Calculated properties

[Mg(C$_{6}$H$_{4}$O$_{2}$)(OH)(H$_{2}$O)$_{2}$]⁻ anion in water, trigonal bipyramidal, singlet, ligand bound by 2 phenolic O; ligand, in any protonation state: catecholate by B3LYP-D4/C-PCM with 12 explicit outer waters → average Mg–O_phenol distance 2.036 Å, ⟨r(Mg–O$_{OH}$)⟩ 1.981 Å, mean Mg–O(aqua) distance 2.082 Å, no. of H-bonds donated to outer H₂O 5, number of hydrogen bonds accepted from outer-sphere water molecules 7